First-principles data

Calculations on negative charge carriers (e⁻) in delafossite AgAlO$_{2}$ (space group R-3m, No. 166) with PBEsol on HSE06 bands yield a phonon cutoff energy of 98 meV.

With r2SCAN, we obtain for LaAu$_{2}$Si$_{2}$ (space group I4/mmm, No. 139) a phonon cutoff energy of 51 meV.

With PBEsol + spin-orbit coupling, we obtain for YbZn$_{2}$P$_{2}$ (space group P-3m1, No. 164) a phonon cutoff energy of 41 meV.

Calculations on Mg$_{2}$Pt (space group I4/mcm, No. 140) with PBEsol + spin-orbit coupling yield a phonon cutoff energy of 42 meV.

With PBEsol + spin-orbit coupling, we obtain for Ta$_{3}$W (space group Immm, No. 71) a phonon cutoff energy of 24 meV.

Calculations on SrPdAs (space group P6$_{3}$/mmc, No. 194) with r2SCAN yield a phonon cutoff energy of 28 meV.

With r2SCAN, we obtain for Y2Pd4P3 (space group I-4m2) a phonon cutoff energy of 51 meV.

Calculations on SrMg$_{2}$Cu$_{2}$Ge$_{2}$ (space group R-3m, No. 166) with r2SCAN yield a phonon cutoff energy of 37 meV.

Calculations on HfCu2P2 (space group P-3m1) with r2SCAN yield a phonon cutoff energy of 48 meV.

Calculations on electrons in hexagonal InGaO3 (space group P63/mmc) with PBEsol on HSE06 bands yield a phonon cutoff energy of 82 meV.

Calculations on ZrSi2-type HfGe$_{2}$ with PBEsol + spin-orbit coupling yield a phonon cutoff energy of 30 meV.

With r2SCAN, we obtain for Sc$_{10}$Ge$_{3}$Si$_{3}$ (space group P-62m, No. 189) a phonon cutoff energy of 42 meV.